Computed values

ordered CdSe<sub>0.25</sub>S<sub>0.25</sub>Te<sub>0.5</sub> [I-4] by SevenNet-l3i5 (machine-learned potential) -> ΔH<sub>f</sub> -0.5 eV per atom
Cs3 F6 Sb1 [R3] by SevenNet-l3i5 (machine-learned potential) -> ΔH<sub>f</sub> -2.7 eV per atom
S2 Te4 Ti3 [P3m1] by HSE06+D3(BJ) (remark: doubtful: it includes the strain energy of another functional's geometry) -> ΔH<sub>f</sub> -1.0 eV per atom
magnesium germanium nitride [Cm] by vdW-DF-cx (remark: doubtful: it includes the strain energy of another functional's geometry) -> ΔH<sub>f</sub> -0.7 eV per atom
Cs3AgH4 [Imm2] by LDA (remark: doubtful: it includes the strain energy of another functional's geometry) -> ΔH<sub>f</sub> -0.2 eV per atom
Hf1 Rh1 [P4/mmm] by RPA@r2SCAN (remark: doubtful: it includes the strain energy of another functional's geometry) -> ΔH<sub>f</sub> -0.8 eV per atom; vs expt.: Hf1 Rh1 (phase not stated): formation enthalpy -191.6 kJ/mol, or -0.9929 eV/atom (standard enthalpy, calorimetry at 1400 K, high-temperature mixing calorimetry)
C1 N1 Nb1 W1 [P4/mmm] by PET-OMat-S (machine-learned potential) -> ΔH<sub>f</sub> -0.2 eV per atom
Au1 Cu1 Pd4 Sn2 [Pmmm] by GGA-PBEsol -> ΔH<sub>f</sub> -0.4 eV per atom
Au4 La3 Sn4 Y1 [C2/m] by GGA-PBEsol -> ΔH<sub>f</sub> -0.8 eV per atom
Al6 Ni1 Ru3 [Amm2] by HSE (remark: doubtful: it includes the strain energy of another functional's geometry) -> ΔH<sub>f</sub> -0.8 eV per atom
Hf1 Pt3 Zn2 [P4/mmm] by r²SCAN (remark: doubtful: it relaxed to a cell whose proportions differ from the given one's by over 8%) -> ΔH<sub>f</sub> -0.8 eV per atom
ordered Mg<sub>0.5</sub>Hg<sub>0.5</sub>S<sub>0.75</sub>Te<sub>0.25</sub> [Pmmm] by r2SCAN+rVV10 (remark: doubtful: it includes the strain energy of another functional's geometry) -> ΔH<sub>f</sub> -0.7 eV per atom